Simulation summary

Q: What does r2SCAN, with a whole hole give for Pr2NCl (P63/mmc)?
A: The cross-section σ at the first nitrogen K-edge NEXAFS peak with a full 1s hole is 1.837 Mb, the full-core-hole first-peak position in N 1s XAS is 397.67 eV, the first-inflection energy of the nitrogen K absorption edge with a full 1s core hole is 397.2 eV and the energy of the strongest N K-edge peak (full core hole) is 397.7 eV.